DFT results

LAK with a full core hole on r2SCAN geometries predicts that an O atom (neighbours Ga at 1.86 Å (which has 4 O), Zn at 1.98 Å (4 O), Zn at 2.24 Å (4 O), In at 2.25 Å (5 O); 2.43 Å from the defect) at an O vacancy (charge +2; the missing O was bonded to 2 In, 1 Ga and 1 Zn; nearest metals Ga at 2.1 Å, In at 2.4 Å, Zn at 2.6 Å, In at 2.8 Å and Zn at 3.2 Å) in amorphous InGaZnO4 (remark: such values missed their lab check; a learned potential made the glass; includes a lasting rearrangement of the glass) has a shift of the onset of the O K-edge absorption (relative to the same atom without the defect) of -0.05 eV and a shift of the centroid of the O K-edge absorption (relative to the same atom without the defect) of -0.31 eV.